First-principles data

| compound | system | theory | remark | segregation energy from the film's middle (negative if favorable) [eV per Nb] |
|---|---|---|---|---|
| free-standing ZrO$_2$ slab (parent phase: tetragonal P42/nmc, orientation: (101), cation layers: 6) | unpassivated, 1 substitutional Nb on Zr and 1 N on O per 45 Å² cell in cation layer 2 from the surface, orientation indexed to a = 3.6 Å, b = 3.6 Å, c = 5.2 Å | r2SCAN+rVV10 | this method missed its lab check | -0.114 |